GaAlAs2 in the P-4m2 structure with 3.12% substitution of Ga by Mg (3.4×10²⁰ cm⁻³), ordered alloy host at its undoped r2SCAN lattice constants, with a periodic neutral impurity array by r2SCAN meta-GGA (remark: not checked against measurements) -> change in the Fermi level's distance below the VBM on including SOC (rigid bands of the undoped host holding as many holes) 0.074 eV
GaSb (space group F-43m) doped with 2.7×10²⁰ cm⁻³ Si occupying 1.56% of the Ga sublattice, r2SCAN+rVV10-optimized lattice of the undoped material, ordered uncharged dopants by r2SCAN meta-GGA (remark: not checked against measurements) -> change in the Fermi level's height above the CBM on including SOC (rigid bands of the undoped host filled with as many electrons) -0.004 eV